Calculated properties

1. monoclinic hafnium oxide, S–S complex (S<sub>O</sub>–S<sub>O</sub>), charge +1, spin 1/2, on the O site with 3 Hf at a mean 2.08 Å and the O site with 3 Hf at a mean 2.08 Å, about C1 symmetry, nucleus: O with 3 Hf at 2.08 to 2.12 Å, 2.6 Å from the atom with the most spin: r²SCAN on HSE06 geometries (remark: this charge is never the stable one; in a test radical the isotropic part was over 25% off the all-electron value) isotropic ¹⁷O hyperfine coupling a -17.0 MHz, axial ¹⁷O hyperfine coupling b (A∥ = a + 2b) -7.12 MHz